First-principles data

1. VTa2C2Si [I4mm, tetragonal]: PBEsol density of states within about 0.2 eV of the Fermi level 0.405 states/eV per atom, shear modulus (Hill average) 106.7 GPa, Young's modulus (Hill average) 273.9 GPa, elastic constant C11 401.9 GPa, elastic constant C12 202.1 GPa, elastic constant C13 97.28 GPa
2. Fe4RuV [F-43m, cubic]: r2SCAN (remark: doubtful) density of states within about 0.2 eV of the Fermi level 1.122 states/eV per atom, spin polarisation near the Fermi level -70.73 %, largest spin moment on one atom 2.759 μB
3. Ir2FeTa [I-4m2, tetragonal]: vdW-DF-cx+SOC (remark: not the ground state) density of states within about 0.2 eV of the Fermi level 1.134 states/eV per atom, largest spin moment on one atom 2.015 μB, largest orbital moment on one atom, in size 0.128 μB
4. Ca2AuCu [P4/mmm]: PBEsol density of states within about 0.2 eV of the Fermi level 0.680 states/eV per atom, mean Fermi velocity 6.219 10⁵ m/s, shear modulus (Hill average) 22.74 GPa, Young's modulus (Hill average) 59.34 GPa, elastic constant C11 83.02 GPa, elastic constant C12 28.75 GPa
5. PtRu3 [Pm-3m, cubic], in the Fe3Pt lattice: HSEsol density of states within about 0.2 eV of the Fermi level 0.700 states/eV per atom, mean Fermi velocity 7.950 10⁵ m/s
6. RuBaP [P4/nmm, tetragonal]: AM05 density of states within about 0.2 eV of the Fermi level 0.645 states/eV per atom
7. Pd2CuV [I-4m2, tetragonal]: PBEsol density of states within about 0.2 eV of the Fermi level 0.787 states/eV per atom, mean Fermi velocity 2.827 10⁵ m/s, spin polarisation near the Fermi level 50.39 %, shear modulus (Hill average) 75.49 GPa, Young's modulus (Hill average) 201.0 GPa, elastic constant C11 257.6 GPa
8. ordered Sn0.6Si0.4 [Imm2, orthorhombic]: rMS-RPBEl density of states within about 0.2 eV of the Fermi level 0.034 states/eV per atom
9. Pt3Si [Pm-3m]: r2SCAN density of states within about 0.2 eV of the Fermi level 0.348 states/eV per atom, mean Fermi velocity 3.425 10⁵ m/s, Drude plasma energy (mean over directions) 2.851 eV, resistivity times mean free path, ρλ (mean over directions) 23.29 10⁻¹⁶ Ω m²
10. AlTaTi [P6_3/mmc, hexagonal]: SCAN+rVV10 density of states within about 0.2 eV of the Fermi level 0.385 states/eV per atom
11. Zn2Pt3Sb [P-3m1, trigonal], in the Rh3Zn2Sb lattice: r2SCAN+SOC density of states within about 0.2 eV of the Fermi level 0.340 states/eV per atom
12. Pb2Ge3 [R3m, rhombohedral], in the Sn2Ge3 lattice: PBEsol density of states within about 0.2 eV of the Fermi level 0.148 states/eV per atom
13. ZnBa [Pm-3m, cubic]: PBEsol density of states within about 0.2 eV of the Fermi level 0.746 states/eV per atom, mean Fermi velocity 6.285 10⁵ m/s
14. ZnNbTi [Imm2, orthorhombic], in the TiNbAl lattice: HISS density of states within about 0.2 eV of the Fermi level 0.345 states/eV per atom, mean Fermi velocity 4.811 10⁵ m/s
15. Ti2ZrSSe5 [P3m1, trigonal]: LDA density of states within about 0.2 eV of the Fermi level 0.255 states/eV per atom
16. PtCu [P4/nmm], on the lattice of PtAu: r2SCAN+SOC density of states within about 0.2 eV of the Fermi level 0.644 states/eV per atom, mean Fermi velocity 4.854 10⁵ m/s